Computed values

compound, theory, result
"Pm-3m Fe4N(100) on I-42d ZnSiAs2(100), fit 2", r2SCAN+rVV10, minimum interfacial distance 2.31 Å; dipole potential step across the interface -0.822 eV
gold(110)/zinc selenide (110), r2SCAN+rVV10, minimum interfacial distance 2.55 Å; dipole potential step across the interface 0.0643 eV
P42/mnm IrO2(100) on Pmc21 AlGaN2(100) [wurtzite (11-20)], r2SCAN+rVV10, minimum interfacial distance 1.51 Å; dipole potential step across the interface 1.60 eV
platinum(100)/YGe3(010), r2SCAN+rVV10, minimum interfacial distance 2.53 Å; work function of Pt minus that of YGe3 0.761 eV
"Fm-3m LaS(100) on P-62m TaN(10-10), fit 3", r2SCAN+rVV10, minimum interfacial distance 2.33 Å
"zinc fluoride (100)/silicon(100), fit 2", r2SCAN+rVV10, minimum interfacial distance 1.67 Å; dipole potential step across the interface 0.223 eV
pentatungsten trisilicide (101)/potassium selenide (111), r2SCAN+rVV10, minimum interfacial distance 2.58 Å; dipole potential step across the interface 3.25 eV
MgO2H2(0001)/copper niobium sulfide (110), r2SCAN+rVV10, minimum interfacial distance 1.96 Å
copper dialuminide (101)/silicon(100), r2SCAN+rVV10, minimum interfacial distance 2.27 Å; dipole potential step across the interface -0.0866 eV
chromium aluminum carbide (10-10)/aluminum antimonide (110), r2SCAN+rVV10, minimum interfacial distance 2.19 Å; dipole potential step across the interface 0.00461 eV
silicon carbide (110) (F-43m)/cubic carbon(110), r2SCAN+rVV10, minimum interfacial distance 1.56 Å
"Pm-3m ScPt3(100) on Fm-3m CaS(100), fit 2", r2SCAN+rVV10, minimum interfacial distance 2.43 Å; dipole potential step across the interface 2.06 eV
"thulium(10-11)/cesium hexafluorogermanate (110), fit 2", r2SCAN+rVV10, minimum interfacial distance 2.15 Å; dipole potential step across the interface 1.44 eV
hexagonal carbon(0001)/potassium telluride (111), r2SCAN+rVV10, minimum interfacial distance 3.15 Å; dipole potential step across the interface 0.837 eV
PtCoO2(11-20)/magnesium antimonate (100), r2SCAN+rVV10, minimum interfacial distance 1.78 Å; dipole potential step across the interface -2.30 eV
silica(001) (P41212)/hexagonal gallium nitride (10-10), r2SCAN+rVV10, minimum interfacial distance 1.76 Å; dipole potential step across the interface 0.504 eV
chromium(100)/barium zirconate (100), r2SCAN+rVV10, minimum interfacial distance 2.04 Å; dipole potential step across the interface 1.61 eV
tantalum disulfide (0001)/hexagonal gallium nitride (11-20), r2SCAN+rVV10, minimum interfacial distance 2.62 Å; dipole potential step across the interface 0.278 eV
gold(100)/magnesium oxide (100), r2SCAN+rVV10, minimum interfacial distance 2.62 Å; dipole potential step across the interface 1.70 eV
Pm-3m VRh3(100) on Pm-3m SrTiO3(100), r2SCAN+rVV10, minimum interfacial distance 1.95 Å; dipole potential step across the interface 0.764 eV
"Pm-3m TmIn3(100) on Fm-3m BaS(100), fit 2", r2SCAN+rVV10, minimum interfacial distance 2.77 Å; dipole potential step across the interface 1.57 eV
"cesium oxide (0001)/beryllium selenide (111)A, fit 2", r2SCAN+rVV10, minimum interfacial distance 3.68 Å
Pm-3m PrCd(110) on P63mc AlN(11-20), r2SCAN+rVV10, minimum interfacial distance 2.45 Å; dipole potential step across the interface -0.351 eV
trigonal silica(01-11)/beryllium fluoride (10-10), r2SCAN+rVV10, minimum interfacial distance 1.47 Å
trinickel silicide (111)/gallium(II) sulfide (0001), r2SCAN+rVV10, minimum interfacial distance 2.25 Å; dipole potential step across the interface 0.951 eV
bcc tungsten(100)/CaTa4O11(10-12), r2SCAN+rVV10, minimum interfacial distance 1.96 Å; dipole potential step across the interface 0.707 eV
silver(111)/cadmium fluoride (111), r2SCAN+rVV10, minimum interfacial distance 2.48 Å; dipole potential step across the interface -0.356 eV
ruthenium dioxide (110)/potassium peroxide (110), r2SCAN+rVV10, minimum interfacial distance 2.03 Å; dipole potential step across the interface 2.83 eV
Ti5Te4(100)/zinc telluride (110), r2SCAN+rVV10, minimum interfacial distance 3.34 Å; dipole potential step across the interface 0.00449 eV
Co2AlSi2(01-11)/sodium bromide (100), r2SCAN+rVV10, minimum interfacial distance 3.14 Å; dipole potential step across the interface 0.720 eV
"niobium phosphide (101)/calcium selenide (100), fit 2", r2SCAN+rVV10, minimum interfacial distance 2.87 Å; dipole potential step across the interface 1.33 eV
zirconium dihydride (101)/BeO2H2(011), r2SCAN+rVV10, minimum interfacial distance 2.20 Å; dipole potential step across the interface 1.08 eV